Pd6GaAl (Cmmm) / DFT-r2SCAN / elastic constant (C11) 223 GPa / elastic constant (C12) 146 GPa / elastic constant (C13) 143 GPa / elastic constant (C22) 222 GPa / elastic constant (C23) 137 GPa / elastic constant (C33) 247 GPa
monoclinic Ba2 In3 Sn2 (C2/m, no. 12) / DFT-r2SCAN / elastic constant (C46) -6.3 GPa
triclinic Co1 O12 P4 (P-1, no. 2) / r2SCAN+U / elastic constant (C24) 15.9 GPa / elastic constant (C25) -3.7 GPa / elastic constant (C26) -4.8 GPa / elastic constant (C34) -7.6 GPa / elastic constant (C35) -14.2 GPa / elastic constant (C36) 5.4 GPa
monoclinic Mo1 O5 Sr2 (C2/m, no. 12) / DFT-r2SCAN (remark: elastically unstable) / elastic constant (C44) -12.8 GPa / elastic constant (C55) 5.9 GPa / elastic constant (C66) -9.6 GPa / elastic constant (C15) 5.5 GPa / elastic constant (C25) -3.5 GPa / elastic constant (C35) -9.3 GPa
V12Rh3Ga (Pmmm) / DFT-r2SCAN / elastic constant (C11) 412 GPa / elastic constant (C12) 124 GPa / elastic constant (C13) 128 GPa / elastic constant (C22) 406 GPa / elastic constant (C23) 131 GPa / elastic constant (C33) 402 GPa
CuSiF6 (P-1) / DFT-r2SCAN / elastic constant (C44) 44.7 GPa / elastic constant (C55) 39.5 GPa / elastic constant (C66) 32.4 GPa / elastic constant (C14) 18.6 GPa / elastic constant (C15) -5.8 GPa / elastic constant (C16) 6.6 GPa
hexagonal As1 Bi1 Hf4 P2 (P-6m2, no. 187) / DFT-r2SCAN / elastic constant (C11) 203 GPa / elastic constant (C12) 85.3 GPa / elastic constant (C13) 97.7 GPa / elastic constant (C33) 226 GPa / elastic constant (C44) 117 GPa
orthorhombic Al6 Fe5 Rh1 (Cmmm, no. 65) / DFT-r2SCAN / elastic constant (C44) 97.5 GPa / elastic constant (C55) 97.4 GPa / elastic constant (C66) 119 GPa